Calculated properties

[r²SCAN] ZrTiSe2Te2 (P3m1), at 1.5 GPa: density of states within about 0.2 eV of the Fermi energy = 0.276 states/eV per atom
[r²SCAN] TaNbMo2 (Pmmm), -1% biaxial strain in the (010) plane: density of states within about 0.2 eV of the Fermi energy = 0.657 states/eV per atom, mean Fermi velocity ⟨vF⟩ = 6.967 10⁵ m/s, elastic strain energy = 3.147 meV atom⁻¹, average in-plane stress (σxx + σyy)/2 (tensile > 0) = -3.062 GPa
[LDA] Nb3Se2 (I4/mmm), +3% biaxial strain in the (001) plane: density of states within about 0.2 eV of the Fermi energy = 0.516 states/eV per atom
[r²SCAN] Pt3Ni2 (P-1), no spin: density of states within about 0.2 eV of the Fermi energy = 2.050 states/eV per atom, energy with respect to the ferromagnetically initialized state = 178.9 meV per Ni atom
[optB88-vdW] SrScAg2Ga2 (P-3m1): density of states within about 0.2 eV of the Fermi energy = 0.537 states/eV per atom
[N12] Hf4TiV (Amm2): density of states within about 0.2 eV of the Fermi energy = 1.751 states/eV per atom, spin polarization around the Fermi energy = -15.77 %, largest local magnetic moment (spin contribution) = 1.026 μ_B
[r²SCAN] CoPtMn2 (I-4m2) (remark: doubtful): density of states within about 0.2 eV of the Fermi energy = 0.607 states/eV per atom, mean Fermi velocity ⟨vF⟩ = 3.832 10⁵ m/s
[r²SCAN] InGeP (R3m), on the lattice of NaGeP: density of states within about 0.2 eV of the Fermi energy = 0.318 states/eV per atom, mean Fermi velocity ⟨vF⟩ = 8.144 10⁵ m/s
[BEEF-vdW] TaSe2 (R-3m): density of states within about 0.2 eV of the Fermi energy = 0.570 states/eV per atom
[OFR2] Sr2TcO4 (I4/mmm): density of states within about 0.2 eV of the Fermi energy = 0.320 states/eV per atom
[optPBE-vdW] TiPtGeSi (Pmn2_1): density of states within about 0.2 eV of the Fermi energy = 0.486 states/eV per atom
[PBEsol] Y2Ir6B (Fm-3m), +1% biaxial strain in the (001) plane: density of states within about 0.2 eV of the Fermi energy = 0.462 states/eV per atom, elastic strain energy = 3.794 meV atom⁻¹, average in-plane stress (σxx + σyy)/2 (tensile > 0) = 3.946 GPa
[HSE06] Sn2Si2CGe3 (Cmm2): density of states within about 0.2 eV of the Fermi energy = 0.056 states/eV per atom
[MN15-L] Au6Si (R-3m): density of states within about 0.2 eV of the Fermi energy = 0.258 states/eV per atom
[LDA] Sc4IrAg2Zn (R-3m), at 8 GPa: density of states within about 0.2 eV of the Fermi energy = 0.730 states/eV per atom
[MS-PBEl] SrAu2Ga2 (P4/nmm): density of states within about 0.2 eV of the Fermi energy = 0.426 states/eV per atom